Simulation summary

crystal; system; functional; remark; reaction energy from total electronic energies [eV]; ΔG_rxn (200 °C, each gas at 1 bar) [eV]; ΔG_rxn (300 °C, each gas at 1 bar) [eV]; ΔG_rxn (400 °C, each gas at 1 bar) [eV]
reaction Rh(EtCp)(cod)(g) + 9/4 CH3CH2OH(g) → Rh(s) + 9/4 CH2CO(g) + 15/2 C2H4(g); cod: 1,5-cyclooctadiene; RPBE//rev-vdW-DF2; this method missed its lab check, putting depositions too far uphill; 5.38; -0.86; -2.00; -3.12
reaction 2 Zn(C2H5)2(g) + MoO2I2(g) → Mo(s) + 2 Zn(C2H5)I(g) + C2H4(g) + 2 CO(g) + 3 H2(g); -; r²SCAN+rVV10//rev-vdW-DF2; this method missed its lab check, putting depositions too far uphill; 3.41; -0.45; -1.11; -1.77
the reaction Sc(Me-amd)Cp2(g) + 3 AlH3(N(CH3)3)(g) → Al3Sc(s) + 12/5 CpH(g) + 3 N(CH3)3(g) + 2 HCN(g) + 29/5 H2(g); Me-amd: N,N'-dimethylacetamidinate; rev-vdW-DF2; this method missed its lab check, putting depositions too far uphill; 6.52; 0.03; -1.16; -2.36
reaction 3/2 Ir(s) + O3(g) → 3/2 IrO2(s); -; RPBE//rev-vdW-DF2; not checked against measurements; -4.19; -3.04; -2.82; -2.60
the reaction Ru(EtCp)2(g) + 1/3 CH3CH(CH3)OH(g) → Ru(s) + 1/3 CH3C(CH3)O(g) + 14/3 CH3CCH(g); -; rev-vdW-DF2; this method missed its lab check, putting depositions too far uphill; 8.68; 4.80; 4.08; 3.36
reaction TaCp(CO)4(g) + 2 SiH4(g) → TaSi2(s) + 5/2 C2H2(g) + 4 CO(g) + 4 H2(g); -; r²SCAN+rVV10//rev-vdW-DF2; this method missed its lab check, putting depositions too far uphill; 7.93; 2.42; 1.39; 0.35
the reaction Ir(C2H4)2Cp(g) + 20 N2O(g) → Ir(s) + 9 CO2(g) + 9/2 H2(g) + 20 N2(g) + 2 H2O(g); -; rev-vdW-DF2; this method missed its lab check, putting depositions too far uphill; -46.98; -58.39; -60.43; -62.51
reaction PtSi(s) + Pt(CH3)2(cod)(g) → Pt2Si(s) + 11/2 C(s) + 9/2 CH4(g); cod: 1,5-cyclooctadiene; r²SCAN+rVV10//rev-vdW-DF2; this method missed its lab check, putting depositions too far uphill; -5.54; -7.97; -8.42; -8.86
reaction 6 Al(N(CH3)2)3(g) + TiCpCl3(g) → Al3Ti(s) + 3 AlCl(g) + 18 CH3NCH2(g) + 5/2 C2H2(g) + 9 H2(g); -; optB88-vdW//rev-vdW-DF2; this method missed its lab check, putting depositions too far uphill; 36.27; 14.16; 10.29; 6.40
reaction Co(acac)3(g) + 3 Al(CH3)2Cl(g) → CoAl(s) + 1/2 AlCl3(g) + 3/2 AlCl(g) + 21/4 C2H4(g) + 6 CO(g) + 9/2 CH4(g); acac: acetylacetonate; optB88-vdW//rev-vdW-DF2; this method missed its lab check, putting depositions too far uphill; 10.29; 0.01; -1.93; -3.84
NiSi2(s) formation via Ni(PF3)4(g) + 6 SiH2Cl2(g) → NiSi2(s) + 4 SiHCl3(g) + 4 PF3(g) + 4 H2(g); -; optB88-vdW//rev-vdW-DF2; this method missed its lab check, putting depositions too far uphill; 0.66; -2.67; -3.28; -3.88
reaction 11/2 AlH3(N(CH3)3)(g) + TaF5(g) → Al3Ta(s) + 5/2 AlHF2(g) + 11/2 N(CH3)3(g) + 7 H2(g); -; RPBE//rev-vdW-DF2; this method missed its lab check, putting depositions too far uphill; -2.33; -7.74; -8.78; -9.83
reaction Rh(EtCp)(CO)2(g) → Rh(s) + 23/4 C(s) + CO2(g) + 9/4 CH4(g); -; rev-vdW-DF2; this method missed its lab check, putting depositions too far uphill; -3.59; -4.76; -4.98; -5.18
reaction Ti(N(CH3)2)3Cp(g) + Al(CH3)3(g) → TiAl(s) + 15/4 C2H4(g) + 3 HCN(g) + 7/2 CH4(g); -; r²SCAN+rVV10//rev-vdW-DF2; this method missed its lab check, putting depositions too far uphill; 6.81; 0.55; -0.63; -1.79
reaction 22/5 Al3Sc(s) + ScCp2Cl(g) → 33/10 Al4C3(s) + 0.03333 Sc2C3(s) + 1/3 ScCl3(s) + 5 ScH2(s); -; rev-vdW-DF2; this method missed its lab check, putting depositions too far uphill; -6.60; -5.93; -5.55; -5.18
reaction MoCl4(g) + 3 SiH4(g) → MoSi2(s) + SiCl4(g) + 6 H2(g); -; r²SCAN+rVV10//rev-vdW-DF2; this method missed its lab check, putting depositions too far uphill; -4.33; -5.62; -5.85; -6.10
reaction 3/2 Co(s) + O2(g) → 1/2 Co3O4(s); -; rev-vdW-DF2; not checked against measurements; -4.09; -3.09; -2.89; -2.70
reaction Ru(C6H6)(chd)(g) + 1/3 Si3H8(g) → RuSi(s) + 2 C6H6(g) + 7/3 H2(g); chd: 1,3-cyclohexadiene; optB88-vdW//rev-vdW-DF2; this method missed its lab check, putting depositions too far uphill; -2.39; -4.41; -4.77; -5.13
reaction 5/2 Mo(s) + HCHO(g) → Mo2C(s) + 1/2 MoO2(s) + H2(g); -; optB88-vdW//rev-vdW-DF2; not checked against measurements; -2.64; -2.50; -2.44; -2.39
reaction Pt(CH3)2(cod)(g) + SiH4(g) → PtSi(s) + 5 C2H2(g) + 6 H2(g); cod: 1,5-cyclooctadiene; r²SCAN+rVV10//rev-vdW-DF2; this method missed its lab check, putting depositions too far uphill; 11.97; 4.42; 3.12; 1.80
the reaction Ni(tmeda)Cl2(g) + 2/3 Si3H8(g) → NiSi(s) + tmeda(g) + SiCl2(g) + 8/3 H2(g); tmeda: tetramethylethylenediamine; RPBE//rev-vdW-DF2; this method missed its lab check, putting depositions too far uphill; -0.83; -2.95; -3.33; -3.72
reaction Ni(EtCp)2(g) + 3 AlH(CH3)2(g) → NiAl(s) + 2 Al(CH3)3(g) + 2 cyclo[C(CHCH3)CHCHCHCH](g) + 5/2 H2(g); -; rev-vdW-DF2; this method missed its lab check, putting depositions too far uphill; -1.23; -2.84; -3.13; -3.42
reaction Rh(acac)3(g) + 5 AlH(CH3)2(g) → RhAl(s) + 4 AlH2(CH3)(g) + 3 CH2CCHCCH(g) + 3 HCHO(g) + 3 CO(g) + 9 H2(g); acac: acetylacetonate; optB88-vdW//rev-vdW-DF2; this method missed its lab check, putting depositions too far uphill; 21.68; 8.10; 5.83; 3.57
reaction Nb(N(CH3)2)5(g) + 2 SiCl4(g) + 3/2 H2(g) → NbSi2(s) + 5 HCN(g) + 5 CH4(g) + 8 HCl(g); -; optB88-vdW//rev-vdW-DF2; this method missed its lab check, putting depositions too far uphill; 11.87; 1.00; -1.00; -2.99
the reaction Ti(CH3)2Cp2(g) + Si2H6(g) → TiSi2(s) + 2 CpH(g) + C2H4(g) + 3 H2(g); -; RPBE//rev-vdW-DF2; this method missed its lab check, putting depositions too far uphill; 0.41; -2.19; -2.69; -3.18